First-principles data

- SrF2(111), reaction Sr(NH2)* + F* → Sr vacancy + SrF(NH2)(g) at a top Sr atom (originally bonded to 7 F), 1.29 nm² cell: HSE06-D3(BJ)//r²SCAN+rVV10 (remark: not checked against measurements) desorption energy of the etch product 6.34 eV
- (110) MgF2, reaction Mg(OiPr)2* → Mg vacancy + Mg(OiPr)2(g) at a top Mg atom (originally bonded to 5 F), 1.58 nm^2 surface supercell: HSE06-D3(BJ)//r²SCAN+rVV10 (remark: not checked against measurements; a state may be metastable) desorption energy of the etch product 5.80 eV
- NiCl2(10-14), reaction Ni(NH2)2* → Ni vacancy + Ni(NH2)2(g) at a top Ni atom (originally bonded to 5 Cl), 1.44 nm² cell: r²SCAN+rVV10 (remark: not checked against measurements; another spin state is close in energy) desorption energy of the etch product 3.93 eV
- unmodified α-Al2O3(0001) surface, reaction AlCl3(PEt3)2* + 3 H* (on O) → Al vacancy holding 3 H + AlCl3(PEt3)2(g) at a top Al atom (originally bonded to 3 O), 1.37 nm^2 surface supercell: ωB97M-V//r²SCAN+rVV10 (remark: not checked against measurements; a state may be metastable; crowded by its periodic images) desorption energy of the etch product 2.84 eV
- GaF3(01-12) at its fivefold site, reaction Ga(PEt3)* + 3 F* → Ga vacancy + GaF3(PEt3)(g) at a top Ga atom (originally bonded to 5 F), 2.01 nm^2 surface supercell: RPBE//r²SCAN+rVV10 (remark: not checked against measurements; a state may be metastable) desorption energy of the etch product 1.72 eV
- (10-14) MgCl2, reaction Mg(tfac)* + Cl* → Mg vacancy + MgCl(tfac)(g) (tfac = trifluoroacetylacetonate) at a top Mg atom (originally bonded to 5 Cl), 1.56 nm^2 surface supercell: ωB97M-V//r²SCAN+rVV10 (remark: not checked against measurements) desorption energy of the etch product 2.90 eV
- clean NiO(100) slab, reaction NiCl2(PMe3)* + 2 H* (on O) → Ni vacancy holding 2 H + NiCl2(PMe3)(g) at a top Ni atom (originally bonded to 5 O), 1.38 nm^2 surface supercell: HSE06-D3(BJ)//r²SCAN+rVV10 (remark: not checked against measurements; a structure isn't fully relaxed; another spin state is close in energy) desorption energy of the etch product 3.44 eV
- β-ZrF4(100) with one additional formula unit of ZrF4, reaction ZrI4* → ZrI4(g) at the added Zr atom (originally bonded to 6 F), 1.54 nm^2 surface supercell: ωB97M-V//r²SCAN+rVV10 (remark: not checked against measurements) desorption energy of the etch product 1.26 eV
- α-AlF3(01-12) at its fivefold-coordinated site, reaction Al(tfac)3* → Al vacancy + Al(tfac)3(g) (tfac = trifluoroacetylacetonate) at a top Al atom (originally bonded to 5 F), 1.92 nm^2 surface supercell: ωB97M-V//r²SCAN+rVV10 (remark: not checked against measurements; a state may be metastable; crowded by its periodic images) desorption energy of the etch product 3.66 eV
- amorphous ZrF4, reaction Zr(PMe3)* + 4 F* → Zr vacancy + ZrF4(PMe3)(g) at a top Zr atom (originally bonded to 6 F), 1.39 nm² cell: RPBE//r²SCAN+rVV10 (remark: not checked against measurements; one site of one small amorphous model) desorption energy of the etch product 1.25 eV
- MnCl2(10-14), reaction Mn(OH)2* → Mn vacancy + Mn(OH)2(g) at a top Mn atom (originally bonded to 5 Cl), 1.58 nm² cell: ωB97M-V//r²SCAN+rVV10 (remark: not checked against measurements) desorption energy of the etch product 4.11 eV
- CrF3(01-12) at its fivefold site, reaction Cr* + 3 F* → Cr vacancy + CrF3(g) at a top Cr atom (originally bonded to 5 F), 1.27 nm^2 surface supercell: RPBE//r²SCAN+rVV10 (remark: not checked against measurements; includes a rearrangement of the surface) desorption energy of the etch product 3.04 eV